## RbLiCl2 (space group Cmcm)
HSE06 results
calculated smallest direct gap: 6.61 eV
calculated energy gap including spin-orbit interaction: 6.60 eV

## CaAl$_{2}$F$_{8}$ (space group C2/c)
HSE06 results
calculated smallest direct gap: 9.90 eV
calculated energy gap including spin-orbit interaction: 9.78 eV